Simulation summary

compound; space group; functional; G [GPa]; elastic modulus [GPa]; Poisson's ratio ν; ρ [g cm⁻³]; bulk modulus (K) [GPa]; universal elastic anisotropy (AU)
Ti₂Ni₂GaBi; I4̄2d, no. 122; r²SCAN; 71.9; 182; 0.27; 8.15; 131; 0.00
FeCo₃; I4/mmm, no. 139; r²SCAN; 66.6; 180; 0.35; 8.74; 202; 5.1
RuRh₆Ga; P4/mmm, no. 123; r²SCAN; 139; 356; 0.28; 11.9; 265; 0.23
Li₂Po; Fm3̄m, no. 225; r2SCAN+rVV10; 17.0; 41.3; 0.22; 4.98; 24.3; 0.17
Mg7Pd; R-3m; r²SCAN; 23.7; 61.3; 0.30; 2.86; 50.2; 5.8
Sc6IrAl3; P21/m; r²SCAN; 44.3; 113; 0.27; 4.56; 82.7; 0.67
KV₂Br₆; C2/m, no. 12; r2SCAN+U+rVV10; 9.4; 24.3; 0.30; 3.76; 17.0; 2.2
Sc₂Pd₃Al; P3̄m1, no. 164; r²SCAN; 37.1; 102; 0.37; 7.27; 134; 0.44
CaY₂Co₄Ga₂; C2/m, no. 12; r²SCAN; 36.6; 96.0; 0.31; 5.91; 83.6; 1.7
TaNb6Bi; Pm-3; r²SCAN; 81.8; 212; 0.30; 10.4; 173; 0.04
LaYPdAg; Amm2, no. 38; r²SCAN; 20.0; 54.6; 0.37; 7.25; 67.1; 0.27
Ni₃Ir; Cmmm, no. 65; r²SCAN; 120; 311; 0.29; 13.1; 245; 0.63